gaseous PH2Br, name: bromophosphine | PBE0-D3(BJ)//ωB97X-D3(BJ) (remark: not checked against measurements) | first adiabatic ionization energy 9.39 eV | adiabatic EA 0.98 eV | negative-ion vertical detachment energy 2.51 eV
gaseous SiF2Br, name: bromodifluorosilyl radical | ωB97M-V//ωB97X-D3(BJ) | first adiabatic ionization energy 8.30 eV
gaseous GaBr3, name: gallium tribromide | PBE0-D3(BJ)//ωB97X-D3(BJ) (remark: not checked against measurements) | first adiabatic ionization energy 10.21 eV | vertical electron affinity 0.83 eV | adiabatic EA 2.06 eV | negative-ion vertical detachment energy 3.16 eV
gaseous Al(iBu)2, name: diisobutylaluminium | PBE0-D3(BJ)//ωB97X-D3(BJ) | first adiabatic ionization energy 5.58 eV
gaseous HNO3, name: nitric acid | PBE0-D3(BJ)//ωB97X-D3(BJ) (remark: not checked against measurements) | adiabatic ionization energy (cation is a weakly bound complex of fragments) 11.25 eV | adiabatic electron affinity (AEA) with a strongly stretched anion geometry 0.79 eV | VDE of the anion (substantial bond elongation) 2.98 eV
gaseous CI3, name: triiodomethyl radical | CCSD(T)//ωB97X-D3(BJ) | first adiabatic ionization energy 7.46 eV
gaseous AlCl2(NMe2), name: dichloro(dimethylamido)aluminium | B2GP-PLYP-D3(BJ)//ωB97X-D3(BJ) (remark: not checked against measurements) | first adiabatic ionization energy 8.43 eV | adiabatic EA 0.64 eV | negative-ion vertical detachment energy 1.74 eV
gaseous Ta(NEtMe), name: (ethylmethylamido)tantalum | PBE0-D3(BJ)//ωB97X-D3(BJ) (remark: not checked against measurements; a ground state's spin is unsure) | adiabatic IE with rearrangement upon ionization 6.23 eV